Simulation summary

crystal, symmetry, system, experimental value, functional, remark, surface energy σ [J m-2]
B2 MnNi(110) slab, -, 4.1 Å thick film, -, vdW-DF2, doubtful: it includes the strain energy of another functional's geometry, 1.58
AgPS3(010) slab, "C2/m, monoclinic", 6.7 Å thick film, -, PET-MAD-S 1.6 (machine-learned potential), -, 0.17
ordered CoGe0.5Si0.5(001) slab, "P21, monoclinic", 4.5 Å thick film, -, SevenNet-l3i5 (machine-learned potential), -, 1.65
PbMgO2, P4/nmm, "(100) surface, 9.6 Å film", -, PBE, -, 0.51
D022 Al3V(100) slab, -, 7.5 Å thick film, -, PBE, -, 1.88
ordered Al0.75In0.25(100) slab, "I4/mmm, tetragonal", 8.4 Å thick film, -, PBEsol, -, 0.78
bcc Fe, Im-3m, "(111) surface, 5.6 Å film", "Fe (bcc, Im-3m): mean surface energy = 2.1 J/m²", AM05, doubtful: it includes the strain energy of another functional's geometry, 3.54
B2CoMn(100) slab, "Pmn21, orthorhombic", 6.0 Å thick film, -, PBE, -, 2.94
C3NbTa2(110) slab, "I4/mmm, tetragonal", 4.5 Å thick film, -, PBE, -, 1.70
NbSi6V2(001) slab, "C222, orthorhombic", 12.9 Å thick film, -, PET-OMAD-S (machine-learned potential), -, 2.19
Na(001) slab, "Pm-3n, cubic", 4.1 Å thick film, "Na (bcc, Im-3m): mean surface energy = 0.273 J/m² (polycrystal, ultrasonic measurement)", PW91, doubtful: it includes the strain energy of another functional's geometry, 0.24
WC-type NTa(11-20) slab, -, 5.9 Å thick film, -, PET-OMAD-S (machine-learned potential), -, 3.02
O4TiV(100) slab, "Cmmm, orthorhombic", 6.4 Å thick film, -, PET-OMat-S (machine-learned potential), -, 0.24
β1-NiZn, P4/mmm, "(110) surface, 9.4 Å film", -, PBEsol, -, 1.92
As4Ru(010) slab, "P21/c, monoclinic", 10.2 Å thick film, -, r2SCAN, -, 1.29
Cu(111) slab, -, 10.5 Å thick film, "Cu (Fm-3m): mean surface energy = 1.67 J/m² (solid-vapour, used for boundary data at 1065 C)", LDA, -, 1.79
Mo2Nb2W(010) slab, "Fmm2, orthorhombic", 4.6 Å thick film, -, MACE-MPA-0 (machine-learned potential), -, 2.42
InGaN2, Pmn21, "(100) surface, 8.4 Å film", -, PET-MAD-S 1.6 (machine-learned potential), -, 1.46
Ti2HfCN2, P-3m1, "(10-10) surface, 10.6 Å film", -, WC, doubtful: it includes the strain energy of another functional's geometry, 3.36
Sn6Ge3PbSi2, C2, "(100) surface, 6.6 Å film", -, RPBE, doubtful: it includes the strain energy of another functional's geometry, 0.58
AlCuNi(11-20) slab, "P3m1, trigonal", 4.0 Å thick film, -, EAM (force field), -, 1.62
ZrTiSi2, Pmn21, "(100) surface, 3.7 Å film", -, PET-OMat-S (machine-learned potential), -, 1.85
IrPtSi2(010) slab, "P21/m, monoclinic", 3.6 Å thick film, -, MACE-MPA-0 (machine-learned potential), -, 1.27
Hf5ZrN6, C2/m, "(100) surface, 14.5 Å film", -, r2SCAN, doubtful: it includes the strain energy of another functional's geometry, 2.97
GeRu(110) slab, "Pm-3m, cubic", 10.6 Å thick film, -, PET-OMAD-S (machine-learned potential), -, 1.34
Pb6S3SeTe2, P2/m, "(110) surface, 7.6 Å film", -, PET-OMat-S (machine-learned potential), -, 0.27
As2Ga3N(11-20) slab, "P3m1, trigonal", 3.7 Å thick film, -, PBEsol, -, 0.26
AlInO3(10-10) slab, "P63/mmc, hexagonal", 8.5 Å thick film, -, r2SCAN, -, 1.13
ordered Sn0.5Si0.5O2(100) slab, "Pmn21, orthorhombic", 7.4 Å thick film, -, PBEsol+D3(BJ), doubtful: it includes the strain energy of another functional's geometry, 2.06
zinc-blende ZnSe, F-43m, "(110) surface, 8.1 Å film", "surface energy = 0.6 J/m² ((110) face, fracture energy, fracture experiments)", PBE, -, 0.31
rock-salt NZr(001) slab, "Fm-3m, cubic", 13.8 Å thick film, -, LDA, -, 1.79
ordered Sc0.6Ga0.4N(110) slab, "I4/mmm, tetragonal", 6.6 Å thick film, -, PET-OMat-S (machine-learned potential), -, 0.95